First-principles data

- tetragonal LaIr2B2N (I4/mmm), phosphorus at the nitrogen position, 1 out of 5: BEEF-vdW energy of substitution 1.8 eV
- triclinic NiV2S4 (nickel vanadium sulfide) (P-1), titanium at the vanadium position, 1 out of 10: PET-OMat-S (machine-learned potential) energy of substitution -0.9 eV
- trigonal MoSi5C6 (P3m1), gallium at the silicon position (site 4 of 5), 1 out of 20: HSE06 energy of substitution 2.1 eV
- zinc-blende BeTe, bromine at the tellurium position, 1 out of 27: HSE06 (remark: doubtful) energy of substitution 1.9 eV